[DFT-r2SCAN] Sn at the coincidence-site interface formed by joining Cu(111) to Ru(0001), 1 solute per 0.72 nm², 13:12 surface unit cell match, twist angle 16.1°, Ru strain -2.7% and -2.7% (remark: not checked against measurements; an idealized interface, with no sites tried inside the Ru; the conductor would break within itself first): free-surface segregation energy from a substitutional site in bulk Cu (negative if bound) (solute on the Cu fracture surface) = -1.51 eV
[DFT-r2SCAN] aluminum at the Σ7 (321)[-111] symmetric tilt grain boundary in fcc copper, A = 0.96 nm² per solute (remark: not checked against measurements): free-surface segregation energy from a substitutional site in bulk Cu (negative if bound) (solute at its most stable site on either fracture surface) = -0.13 eV
[DFT-r2SCAN] Ru segregant at the O-terminated Cu(111)/SiO2(0001) coincidence interface (SiO2 as α-quartz), 0.66 nm² of interface per solute atom, surface cell ratio 4:1, relative rotation 0°, residual SiO2 strain 2.8% / 2.8% (remark: not checked against measurements; an idealized interface, with no sites tried inside the SiO2; the conductor would break within itself first; the bare oxygen-rich face may have a lower form): free-surface segregation energy from a substitutional site in bulk Cu (negative if bound) (solute on the Cu fracture surface) = -0.43 eV
[DFT-r2SCAN] Zr at the coincidence interface of Cu(111) with bcc Ta(110), 1 solute per 0.78 nm², 14:10 surface unit cell match, twist angle 10.2°, Ta strain 3.1% and -2.7% (remark: not checked against measurements; an idealized interface, with no sites tried inside the Ta; the conductor would break within itself first): free-surface segregation energy from a substitutional site in bulk Cu (negative if bound) (solute on the Ta fracture surface) = 0.12 eV
[DFT-r2SCAN] S at the Cu(111)/TaN(0001) coincidence interface with N-terminated WC-type TaN, 0.66 nm² of interface per solute atom, surface cell ratio 4:3, relative rotation 30°, residual TaN strain -0.6% / -0.6% (remark: not checked against measurements; an idealized interface, with no sites tried inside the TaN; the fracture surfaces are metastable; the host has moments that may be an artifact): free-surface segregation energy from a substitutional site in bulk Cu (negative if bound) (solute on the Cu fracture surface) = -2.22 eV
[DFT-r2SCAN] Mg segregant at the Ti-terminated Cu(111)/TiN(111) coincidence interface, 0.66 nm² of interface per solute atom, surface cell ratio 4:3, relative rotation 30°, residual TiN strain -2.4% / -2.4% (remark: not checked against measurements; an idealized interface, with no sites tried inside the TiN; the conductor would break within itself first): free-surface segregation energy from a substitutional site in bulk Cu (negative if bound) (solute on the Cu fracture surface) = -0.60 eV
[DFT-r2SCAN] sulfur at the coincidence-lattice interface between Cu(111) and the C-terminated (-1-1-1) face of cubic 3C-SiC, 0.72 nm² of interface per solute atom, surface cell ratio 13:9, relative rotation 13.9°, residual SiC strain -1.4% / -1.4% (remark: not checked against measurements; an idealized interface, with no sites tried inside the SiC): free-surface segregation energy from a substitutional site in bulk Cu (negative if bound) (solute on the Cu fracture surface) = -2.21 eV